Calculated properties

## Mn2NbSn in Fm-3m
r2SCAN meta-GGA results
largest local moment: 3.50 Bohr magnetons
saturation magnetisation μ_0M_s: 0.96 T
absolute spin polarisation at the Fermi level: 34 %
ferromagnetic stabilization energy relative to the lowest competing magnetic order: 116.2 meV per magnetic atom

## ScCrC2 in P63/mmc
r2SCAN meta-GGA results
D_calc: 4.83 g/cm^3
energy relative to competing phases: 1 meV/atom
cohesive energy of the solid: 6.07 eV/atom
electronic DOS g(EF): 0.37 per eV per atom